{"formula": "CoZn4O5", "sg": "P3m1, No. 156", "xc": "HSE06 hybrid DFT", "magnitude of the largest Co magnetic moment within atomic spheres [Bohr magnetons]": 2.48}
{"formula": "MnK2Cl4F2", "sg": "C2/m, No. 12", "xc": "HSE06 hybrid DFT", "magnitude of the largest Mn magnetic moment within atomic spheres [Bohr magnetons]": 2.71}
{"formula": "ZrMnO4", "sg": "P2/c, No. 13", "xc": "HSE06 hybrid DFT", "magnitude of the largest Mn magnetic moment within atomic spheres [Bohr magnetons]": 2.55}
{"formula": "C2H9FeNO7P2", "sg": "P-1, No. 2", "xc": "HSE06 hybrid DFT", "magnitude of the largest Fe magnetic moment within atomic spheres [Bohr magnetons]": 3.45}